Simulation summary

## SrMgIrZn (space group R3m)
r²SCAN results
nearest neighbours (Ir–Zn): 2.55 Å
nearest neighbours (Mg–Ir): 2.70 Å
nearest neighbours (Sr–Mg): 3.16 Å

## Ag2 Rb1 S4 Sb1 (space group P3$_{2}$21, trigonal)
r²SCAN+rVV10 results
nearest neighbours (Sb–S): 2.35 Å
nearest neighbours (Ag–S): 2.48 Å
nearest neighbours (Rb–S): 3.36 Å

## Ta6Nb3Au (space group P21/m)
r²SCAN results
nearest neighbours (Ta–Ta): 2.75 Å
nearest neighbours (Ta–Au): 2.77 Å
nearest neighbours (Ta–Nb): 2.79 Å

## F7 K3 Sn1 (space group Cm, monoclinic)
r²SCAN results
nearest neighbours (Sn–F): 1.99 Å
nearest neighbours (K–F): 2.53 Å

## Ga5 Ni4 Ru1 (space group P4/mmm, tetragonal)
r²SCAN results
nearest neighbours (Ni–Ga): 2.50 Å
nearest neighbours (Ru–Ga): 2.56 Å

## C1 O4 Pu1 (space group P6$_{3}$/mmc, hexagonal)
r²SCAN+U results
nearest neighbours (C–O): 1.28 Å
nearest neighbours (Pu–O): 2.07 Å

## Co1 Cr1 Ga1 O4 (space group P4$_{1}$22, tetragonal)
r²SCAN+U results
nearest neighbours (Co–O): 1.99 Å
nearest neighbours (Ga–O): 1.99 Å
nearest neighbours (Cr–O): 2.00 Å

## Ag2 Ga12 Mg5 (space group C2/m, monoclinic)
r²SCAN results
nearest neighbours (Ga–Ga): 2.53 Å
nearest neighbours (Ag–Ga): 2.65 Å
nearest neighbours (Mg–Ga): 2.80 Å

## ThPu4H10 (space group I4/mmm)
r²SCAN results
nearest neighbours (Pu–H): 2.30 Å
nearest neighbours (Th–H): 2.35 Å

## La2Br5Cl (space group Pm)
r²SCAN+rVV10 results
nearest neighbours (La–Cl): 2.96 Å
nearest neighbours (La–Br): 3.08 Å

## Ge1 La2 Rh4 Sn3 (space group P$\bar{4}$m2, tetragonal)
r²SCAN results
nearest neighbours (Rh–Ge): 2.58 Å
nearest neighbours (Rh–Sn): 2.58 Å
nearest neighbours (La–Sn): 3.39 Å

## Cr1 Mn1 S3 Tl1 (space group P2$_{1}$/m, monoclinic)
r²SCAN results
nearest neighbours (Mn–S): 2.30 Å
nearest neighbours (Cr–S): 2.36 Å
nearest neighbours (Tl–S): 3.10 Å

## Fe1 Sn3 (space group Cmce, orthorhombic)
r²SCAN results
nearest neighbours (Fe–Fe): 2.55 Å
nearest neighbours (Fe–Sn): 2.74 Å

## Ba2 Cu1 Mn1 O14 P4 (space group P1, triclinic)
r²SCAN+U results
nearest neighbours (P–O): 1.48 Å
nearest neighbours (Cu–O): 1.95 Å
nearest neighbours (Mn–O): 2.06 Å
nearest neighbours (Ba–O): 2.68 Å

## C3 Hf4 P3 W2 (space group C2/c, monoclinic)
r²SCAN results
nearest neighbours (W–C): 2.15 Å
nearest neighbours (Hf–C): 2.27 Å
nearest neighbours (W–P): 2.57 Å

## In1 Os1 Pb1 Th2 (space group P2$_{1}$/m, monoclinic)
r²SCAN results
nearest neighbours (Os–In): 2.82 Å
nearest neighbours (Th–Os): 2.82 Å
nearest neighbours (In–Pb): 3.17 Å

## PuF5 (space group I4/m)
r²SCAN+rVV10 results
nearest neighbours (Pu–F): 2.00 Å

## Fe1 Ga1 Mn1 Nb1 (space group F$\bar{4}$3m, cubic)
r²SCAN results
nearest neighbours (Mn–Ga): 2.65 Å
nearest neighbours (Nb–Fe): 2.65 Å
nearest neighbours (Nb–Mn): 2.65 Å

## Au2 C1 La8 Ru1 (space group P$\bar{1}$, triclinic)
r²SCAN results
nearest neighbours (La–C): 2.63 Å
nearest neighbours (La–Ru): 2.76 Å
nearest neighbours (La–Au): 3.15 Å

## Br6 Cd1 In2 Sn1 (space group P4mm, tetragonal)
r²SCAN+rVV10 results
nearest neighbours (Cd–Br): 2.60 Å
nearest neighbours (Sn–Br): 2.74 Å
nearest neighbours (In–Br): 3.33 Å

## MgIn7 (space group Fm-3m)
r²SCAN results
nearest neighbours (In–In): 3.30 Å
nearest neighbours (Mg–In): 3.30 Å

## Fe1 Ir1 Ru1 W1 (space group Pmmm, orthorhombic)
r²SCAN results
nearest neighbours (Fe–Ir): 2.65 Å
nearest neighbours (W–Ru): 2.65 Å

## La4 Sb1 Sn1 Te2 (space group P2/m, monoclinic)
r²SCAN+rVV10 results
nearest neighbours (La–Sn): 3.20 Å
nearest neighbours (La–Sb): 3.22 Å
nearest neighbours (La–Te): 3.29 Å

## Ru2 V5 (space group C2/m, monoclinic)
r²SCAN results
nearest neighbours (V–V): 2.56 Å
nearest neighbours (V–Ru): 2.57 Å